DFT results

Al-site Mo (Mo_{Al}) in Al1 N1 (charge +3) was studied in PBEsol (partly with r2SCAN force constants) + T-matrix (remark: not checked against measurements; the defect's scattering is probably a little low; a charged defect's resonance can depend on the cell's size; from a small supercell, whose images affect the defect strongly), where its frequency of the lowest phonon-scattering resonance, sharp or broad, determined from scattering phase shifts equals 4.6 THz.